formula; space group; functional; average volume per atom [A^3/atom]
tetragonal SnHfSi2O8; I-4m2; SG4; 11